Calculated properties

trigonal Mg2HgS2Se [P3m1] by DFT-LDA => hole mass (harmonic mean over directions) 0.247 m_e
RbBrF2 [R-3m] by MGGAC => hole mass (harmonic mean over directions) 3.231 m_e